{"compound": "tetragonal FeGa3", "space_group": "P4_2/mnm, no. 136", "system": "Pb substituting for Ga (Pb_Ga) (2-fold site), 8.33% Pb", "method": "PBEsol+DMFT", "largest paramagnetic-state d-shell local moment at long times [μ_B]": 0.311, "largest instantaneous d-shell magnetic moment [μ_B]": 1.677}
{"compound": "triclinic Cl7Mo2O2Tl", "space_group": "P-1, no. 2", "system": "neutral Tl on the Mo site (Tl_Mo) (5-fold site), 24-atom cell", "method": "PBEsol+DMFT", "largest paramagnetic-state d-shell local moment at long times [μ_B]": 0.860, "largest instantaneous d-shell magnetic moment [μ_B]": 1.738}
{"compound": "tetragonal O6Ti2V", "space_group": "P4_2/mnm, no. 136", "method": "PBEsol+DMFT", "largest paramagnetic-state d-shell local moment at long times [μ_B]": 0.936, "largest instantaneous d-shell magnetic moment [μ_B]": 1.534}
{"compound": "FeCo2", "space_group": "P-3m1", "system": "(11-20) surface, 7.9 Å film", "method": "PBEsol+DMFT", "largest paramagnetic-state d-shell local moment at long times [μ_B]": 2.623, "largest instantaneous d-shell magnetic moment [μ_B]": 2.815}
{"compound": "rhombohedral BiBr6CsLi2", "space_group": "R-3, no. 148", "system": "Ni substituting for Li (Ni_Li), 1 in 6", "method": "PBEsol+DMFT", "largest paramagnetic-state d-shell local moment at long times [μ_B]": 0.959, "largest instantaneous d-shell magnetic moment [μ_B]": 1.004}
{"compound": "rhombohedral As2Ni2O8Sr", "space_group": "R-3, no. 148", "system": "Cl substituting for O (Cl_O) (4-fold site), 1 in 32", "method": "PBEsol+DMFT", "largest paramagnetic-state d-shell local moment at long times [μ_B]": 1.872, "largest instantaneous d-shell magnetic moment [μ_B]": 1.907}
{"compound": "orthorhombic CrRh2", "space_group": "Cmcm, no. 63", "method": "PBEsol+DMFT", "largest paramagnetic-state d-shell local moment at long times [μ_B]": 0.501, "largest instantaneous d-shell magnetic moment [μ_B]": 2.227, "quasi-particle mass in units of the bare band mass": 1.345}
{"compound": "AlCuPt", "system": "(110) slab, about 8 Å thick, with Ni for the outermost Cu", "method": "PBEsol+DMFT", "largest paramagnetic-state d-shell local moment at long times [μ_B]": 0.341, "largest instantaneous d-shell magnetic moment [μ_B]": 1.014, "quasi-particle mass in units of the bare band mass": 1.555}